{"formula": "(0001) face of hexagonal-phase La2O3 after hydroxylation, with OH at an areal density of 10.0 nm⁻²", "case": "C atom (in C4H12N2Zr; bonded to 3 H and N; one of 4 alike) of the adsorbed product of the step O-H* + O-Zr(NMe2)3* → (O)2Zr(NMe2)2* + HNMe2 (earlier: Zr(NMe2)4 binds at O-H and loses NMe2 as HNMe2), θ = 0.83 nm⁻²", "xc": "r2SCAN on r2SCAN+rVV10 geometries", "remark": "one of several forms of this termination; the surface is metastable, as it has a lower form; the product may have lower forms", "Bader charge of C (ground state) [e]": 0.37, "range of the initial-state C 1s shifts over the like atoms (highest less lowest) [eV]": 0.10}